Computed values

Calculations on Fe1 Ni1 (P63/mmc) with r²SCAN yield an interband ε2 (3 eV) of 16 and an interband ε2 (5 eV) of 6.0.

Calculations on TaNb2Rh (Ama2) with r²SCAN yield an energy of formation of -0.33 eV/atom.

With r²SCAN, we obtain for NaCa2Si3O8(OH) (P-1) an electron density of states mass of 0.48 m_e, an effective density of conduction states at 300 K of 8.4e+18 per cm³, a distance to the next conduction band of 1.42 eV, a hole mass of 29 m_e, a hole density of states mass of 20 m_e and an effective density of valence states at 300 K of 2.2e+21 per cm³.

Calculations on Ti8MoSb2 (Immm) with r²SCAN yield an electrons per atom (filled shells, Sb 5p) of 3.8 and a band centre from the Fermi level (filled shells, Sb 5p) of -4.23 eV.